Task: estimate the PBE0-D3(BJ)//ωB97X-D3(BJ) result for the gas-phase dissociation GaMe2(hfac) → GaMe2 + hfac (hfac: hexafluoroacetylacetonato) (remark: not checked against measurements).
Answer: bond dissociation energy at 0 K 4.81 eV

Q: What does B2GP-PLYP-D3(BJ)//ωB97X-D3(BJ) give for the gas-phase dissociation Ru(EtCp)Et → RuEt + EtCp (remark: not checked against measurements; a species has a lower, rearranged form)?
A: The bond dissociation energy at 0 K is 4.60 eV.

Task: estimate the B2GP-PLYP-D3(BJ)//ωB97X-D3(BJ) result for the gas-phase dissociation WMe4 → WMe3 + CH3 (remark: not checked against measurements).
Answer: bond dissociation energy at 0 K 3.00 eV

Q: What does ωB97M-V//ωB97X-D3(BJ) give for the gas-phase dissociation MoF5(SMe) → MoF4(SMe) + F (remark: not checked against measurements)?
A: The bond dissociation energy at 0 K is 2.89 eV.

Task: estimate the r²SCAN-D4//ωB97X-D3(BJ) result for the gas-phase dissociation Ga(dmae) → Ga + dmae (dmae: 2-dimethylaminoethoxo) (remark: not checked against measurements).
Answer: bond dissociation energy at 0 K 4.16 eV

Task: estimate the CCSD(T)//ωB97X-D3(BJ) result for the gas-phase dissociation GaMeI → GaMe + I (remark: not checked against measurements).
Answer: bond dissociation energy at 0 K 1.61 eV

Q: What does PBE0-D3(BJ)//ωB97X-D3(BJ) give for the gas-phase dissociation AlCl3(OH2) → AlCl2(OH2) + Cl (remark: not checked against measurements)?
A: The bond dissociation energy at 0 K is 5.10 eV.

Task: estimate the PBE0-D3(BJ)//ωB97X-D3(BJ) result for the gas-phase dissociation GaH(OEt) → GaH + OEt (remark: not checked against measurements; a structure keeps a stray imaginary mode).
Answer: bond dissociation energy at 0 K 2.24 eV

Task: estimate the ωB97M-V//ωB97X-D3(BJ) result for the unimolecular gas-phase decomposition of SeO(OH)₂ to SeO(OH) + OH (remark: not checked against measurements).
Answer: bond dissociation energy at 0 K 2.84 eV

Q: What does r²SCAN-D4//ωB97X-D3(BJ) give for the unimolecular gas-phase decomposition of ZrF₄(OH₂) to ZrF₄ + H₂O (remark: not checked against measurements)?
A: The bond dissociation energy at 0 K is 0.69 eV.

Task: estimate the B2GP-PLYP-D3(BJ)//ωB97X-D3(BJ) result for gas-phase BF(OH)₂ fragmenting into B(OH)₂ and atomic fluorine (remark: not checked against measurements).
Answer: bond dissociation energy at 0 K 7.17 eV

Task: estimate the ωB97M-V//ωB97X-D3(BJ) result for the gas-phase dissociation Sn(NHMe)4 → Sn(NHMe)3 + NHMe (remark: not checked against measurements).
Answer: bond dissociation energy at 0 K 2.74 eV